DFT results

r2SCAN meta-GGA predicts that interstitial Si in beta-N₄Si₃ (charge +3, Cs symmetry, local vibrational mode: the highest of 2 found about its light atoms, mostly of atoms other than the defect's Si, in a phonon gap) (remark: its lab check passed, but had no case like this; further local modes may be missing; may lie within the host's longitudinal optical band) has a wave number within the harmonic approximation of 778 1/cm and a harmonic wavenumber after ¹⁴N → ¹⁵N isotope substitution at an N site 1.94 Å from the defect Si atom of 767 1/cm.
ωB97M-V//PBE0-D3(BJ) gives the gas-phase reaction Co(guan)3 → Co(guan)2 + guan (guan: N,N'-diisopropyl-2-dimethylamidoguanidinato) (remark: not checked against measurements; the functionals disagree widely; a ground state's spin is unsure) a bond dissociation enthalpy, ΔH_298 of 141.0 kJ mol⁻¹, a ΔrG (298 K, 1 bar) of 54 kJ mol⁻¹, a ΔrG (500 K, 1 bar) of -2 kJ mol⁻¹ and a ΔrG (700 K, 1 bar) of -55 kJ mol⁻¹.
harmonic transition-state theory on optB88-vdW//rev-vdW-DF2 predicts that CH₃CH(CH₃)OH* dissociation to CH₃CH(CH₂)OH* + H* at the (110) surface of molybdenum (remark: the same calculation in rev-vdW-DF2 missed its lab check on barriers) has a log10 of the rate constant of the forward reaction in s⁻¹ at 200 °C of 5.8, a log10 of the rate constant of the forward reaction in s⁻¹ at 300 °C of 6.9, a log10 of the rate constant of the forward reaction in s⁻¹ at 400 °C of 7.7, a log10 of the reverse rate coefficient in s⁻¹ per surface site at 300 °C, for unit coverages of the reacting species of 2.9 and a log10 of the reactive sticking probability at 300 °C of -0.9.
scalar-relativistic MP2 gives an isolated Al⁰–Co⁰ atom pair (lowest electronic state found, relative to the separated-atom limit) (remark: not checked against measurements; less sure, as one determinant describes the pair poorly; far from CCSD(T), as second order isn't enough) a V(r = 1.8 Å) of -4.132 eV.
r2SCAN meta-GGA gives C migration by the interstitial mechanism in ZrSiO4 (I41/amd) (path: the lowest for long-range travel along one line, charge +4) (remark: not checked against measurements) a migration barrier of 2.16 eV.
ωB97M-V//ωB97X-D3(BJ) gives the gas-phase dissociation ZnEt(NiPr2)⁻ → Zn(NiPr2) + C2H5⁻ (remark: not checked against measurements; the ion is at best metastable) a reaction energy for dissociation at 0 K of 2.84 eV.
HSE06 on r2SCAN geometries gives a metal with a share of the trapped electrons at interstitial H (charge -1; with two electrons trapped on metals) in amorphous In-Zn oxide (In:Zn = 5:1) (remark: such values missed their lab check, which had only other elements; a learned potential made the glass; most sites may ionize in a larger cell; most sites include a lasting rearrangement of the glass; most sites are probably less stable than at charge +1) a mean abs(C_Q) of ¹¹⁵In over 13 sites where the atom is In of 269 MHz, a min. absolute ¹¹⁵In QCC (C_Q, 13 In sites) of 125 MHz, a ¹¹⁵In quadrupole coupling e²qQ/h (C_Q), largest magnitude among 13 sites occupied by In of 433 MHz, a site-to-site variation in the absolute ¹¹⁵In quadrupole coupling constant C_Q (1σ, 13 indium sites) of 89 MHz, an average magnitude of C_Q = e²qQ/h for ¹¹⁵In over the 4 sites with In–O coordination number 3 of 336 MHz and an average magnitude of C_Q = e²qQ/h for ¹¹⁵In over the 3 sites with In–O coordination number 4 of 219 MHz.
r2SCAN with semicore states predicts that an O atom (bonded to 2 Ga and 1 Zn at 1.86 to 1.98 Å) in non-crystalline Ga-Zn oxide of metal composition Ga:Zn = 2:1 (quenched, defect-free, sample ID 1) (remark: such values missed their lab check; a learned potential made the glass) has a C_Q (e²qQ/h) of ¹⁷O of 3.69 MHz.
r2SCAN+rVV10 with PBEsol's Born charges and ε∞ predicts that perovskite SrHfO₃ with 2 Ga substituting for Hf and 1 O vacancy per 8 formula units (lowest arrangement found, stress-free, space group Amm2, pseudocubic axes a ≤ b ≤ c, single domain at 0 K and fixed strain) (remark: this method missed its lab check) has an average static dielectric constant of 26.4, a static dielectric constant along a of 25.8, a static dielectric constant along b of 25.8 and an εc(0) of 27.7.
r2SCAN meta-GGA predicts that one Ir interstitial in FSG (SiOF) with 7% F (energetically preferred site of each cell, arithmetic mean over cells) (remark: not checked against measurements; the glass is a bond-switching model) has a (+/2+) level relative to the valence band maximum of 1.35 eV, a (0/+) level relative to the valence band maximum of 2.34 eV and a (-/0) level relative to the valence band maximum of 4.36 eV.
HSE06 hybrid DFT gives interstitial H in 3C-SiC (F-43m) a maximum stable charge state of 1 e and a lowest stable charge state of -1 e.
LAK on r2SCAN geometries predicts that a Ga atom (bonded to 4 O; 3.43 Å from the defect) at interstitial H (charge +1; as a hydroxyl; nearest metals Ga at 2.5 Å, Ga at 2.6 Å, Ga at 2.9 Å, Ga at 3.0 Å and Ga at 3.3 Å) in amorphous Ga2O3 (remark: such values missed their lab check; a learned potential made the glass) has a ⁷¹Ga quadrupole coupling constant (C_Q) of -12.4 MHz.
LAK on r2SCAN geometries predicts that an In atom (neighbours O at 2.09, 2.13 and 2.15 Å; H at 2.02 Å; nearest metal Zn at 2.96 Å; 1.73 Å from the defect) with the most spin in its sphere at an O vacancy holding one H (charge 0; as H on metal; the missing O was bonded to 3 In; nearest metals In at 1.7 Å, Zn at 2.4 Å, In at 2.5 Å, Zn at 2.5 Å and Zn at 3.2 Å) in non-crystalline In-Zn oxide of metal composition In:Zn = 2:1 (remark: a learned potential made the glass; the structure isn't a minimum in HSE06; it may ionize in a larger cell; this form is never the stable one in HSE06) has an atomic s spin population ρs in the PAW sphere of 0.115 electrons, a p spin population ρp inside the atom's PAW sphere of 0.113 electrons and a d component of the site-projected spin magnetisation (PAW sphere) of 0.000 electrons.
PBE0-D3(BJ)//ωB97X-D3(BJ) gives the vapor-phase ligand metathesis of In(CH₃)₃ with Al(CH₃)₂Cl giving In(CH₃)₂Cl and Al(CH₃)₃ (remark: not checked against measurements) a reaction enthalpy ΔHr (298 K) of 8.4 kJ mol⁻¹.
HSE06 ΔSCF on r2SCAN geometries predicts that C on Ge's site next to Sb on Ge's site in diamond-cubic Ge (Fd-3m) (at the measured lattice, charge +1, atom: Ge with 1 C at 2.10 Å and 3 Ge at 2.49 to 2.50 Å, 2.1 Å from the defect) (remark: such values missed their lab check; one k-point can split like atoms by about 0.3 eV) has a Ge 2p binding energy shift with respect to the pristine bulk of 0.58 eV.
r2SCAN + Landauer transport gives B at the Σ5 (310)[001] symmetric tilt grain boundary in fcc Rh (interstitial solute, areal density 4.38 nm⁻²) (remark: this method missed its lab check on pure metals' clean boundaries; may not be converged) a solute contribution to the specific grain boundary resistance of 0.022 fΩ m², an areal resistance of 0.546 fΩ m², an average reflection probability R of 56.4 % and a Landauer G/A of 1.032 ×10¹⁵ S/m².
r2SCAN+rVV10 gives wurtzite-structure AlN containing 16.7 at.% zinc and 16.7 at.% silicon relative to total cations ((0001)-oriented film at -2% biaxial strain, single Al₃₂Zn₈Si₈N₄₈ special quasirandom structure) a mean Born effective charge of nitrogen at right angles to the c axis of -2.53 e and a Z*33(N), mean, with axis 3 along c of -2.67 e.
r2SCAN meta-GGA gives SnO2 (P42/mnm) with Nb on 2.08% of the Sn sites (5.7×10²⁰ cm⁻³) (periodic array of neutral dopants, at the undoped r2SCAN lattice, no spin-orbit coupling) (remark: not checked against measurements; dopant states pin the Fermi level, so the carrier count is an estimate) a mean energy of the lowest Nb d level in the conduction band (above the valence band edge) of 2.69 eV, a bottom of the lowest Nb d level in the conduction band (above the valence band edge) of 2.66 eV, a top of the lowest Nb d level in the conduction band (above the valence band edge) of 2.69 eV, a filling of the lowest Nb d level in the conduction band of 1 % and a share on Nb of the lowest Nb d level in the conduction band of 69 %.
r2SCAN+rVV10 predicts that a vacuum-separated Hf₀.₅Zr₀.₅O₂ (011) slab containing 8 cation planes and constructed from the non-centrosymmetric orthorhombic structure (space group Pca2_1) (polar axis c, Hf and Zr in alternate planes, at -3% biaxial strain, with 1 × (OH⁻ added on the positive face and H⁺ added on the negative face) per 35 Å² cell) (remark: not checked against measurements) has a Δd_1,2/d_bulk (cation layers counted from the positive-polarization face) of -21.6 %, a Δd_2,3/d_bulk (cation layers counted from the positive-polarization face) of 10.2 %, a Δd_3,4/d_bulk (cation layers counted from the positive-polarization face) of -2.7 %, a Δd_4,5/d_bulk (cation layers counted from the positive-polarization face) of 2.1 %, a Δd_5,6/d_bulk (cation layers counted from the positive-polarization face) of -1.8 % and a Δd_6,7/d_bulk (cation layers counted from the positive-polarization face) of 7.3 %.
r2SCAN meta-GGA predicts that an O atom (neighbours Ga at 1.85 Å (which has 4 O), Ga at 1.90 Å (5 O), In at 2.09 Å (3 O); 3.79 Å from the defect) at an O vacancy holding one H (charge -1; as H on metal; the missing O was bonded to 2 In and 2 Zn; nearest metals In at 1.5 Å, In at 2.1 Å, Zn at 2.5 Å, Zn at 2.6 Å and Ga at 3.9 Å) in low-density a-InGaZnO₄ model with ρ = 5.24 g·cm⁻³ (remark: such values missed their lab check; a learned potential made the glass; metals trap two of the electrons, and in HSE06 such forms are almost never as stable as charge +1) has a C_Q (e²qQ/h) of ¹⁷O of 4.00 MHz and an asymmetry parameter η of the electric field gradient tensor of 0.36.
PBEsol on r2SCAN geometries gives the model's 6 Hf atoms bonded to six O in the monoclinic HfO2(010) in a stack of m-HfO₂(010) between two Mo(110) contacts (5.6 extra O/nm²) (remark: atoms' shifts narrowly missed their lab check; one small model of the interface; the shift's zero is unsure by a few tenths of an eV; the frozen core made Hf's shifts 21% too large in test molecules) a mean initial-state Hf 4f binding energy relative to its average 3 to 5.5 Å from the metal electrode in (010)-oriented monoclinic HfO₂ of -0.09 eV, a minimum initial-state Hf 4f core-level shift relative to the mean line position 3 to 5.5 Å from the metal in monoclinic HfO₂(010) of -0.46 eV and a maximum Hf 4f BE shift without core-hole screening, w.r.t. the mean for the region of m-HfO₂(010) lying 3 to 5.5 Å from the metal of 0.25 eV.
transition-state theory on optB88-vdW//r2SCAN+rVV10 gives the reaction WCl5 → WCl4* + Cl* on amorphous Al₂O₃ surface bearing 7.2 OH groups per nm² (10 Pa gas pressure, 1.11 nm² cell) (remark: r2SCAN+rVV10 missed its lab check on sticking probabilities; a higher saddle may lie on the way; an unconfirmed saddle; includes a surface proton's move; one patch of a glass that a learned potential made; other bonds change too; the adsorbed molecule has a nearly broken bond; the product can fall back, so it assumes a further step that takes 1 s; the product is barely a minimum; the slab has a lower form; with estimated vibrations) a lg(r_net / s⁻¹) per site, competing pathways excluded, T = 150 °C of -5.6, a lg(r_net / s⁻¹) per site, competing pathways excluded, T = 250 °C of -4.4, a lg(r_net / s⁻¹) per site, competing pathways excluded, T = 350 °C of -3.6 and a lg(r_net / s⁻¹) per site, competing pathways excluded, T = 450 °C of -3.9.
RPBE//rev-vdW-DF2 predicts that the formation of Mo(HI)(NH)* from Mo(NH₂)I* on the Mo/N-terminated (001) surface of β-Mo₂N (remark: the program warned about an electronic state; a lower path, on which other bonds change too, may exist; the barrier may be too low, as DFT didn't follow the whole path) has an activation barrier relative to the adsorbed reactant of 3.22 eV.
PBE0-D3(BJ) gives the gas-phase reaction PtMe2(cod) + HF → PtMeF(cod) + CH4 (cod: 1,5-cyclooctadiene) (remark: not checked against measurements; the barrier from the reactants' complex may be much higher) a ΔH‡ (298 K), one step, relative to separated reactants of 76.1 kJ mol⁻¹ and an entropy of activation at 298 K and 1 bar (elementary step, from separated reactants) of -144 J/(mol K).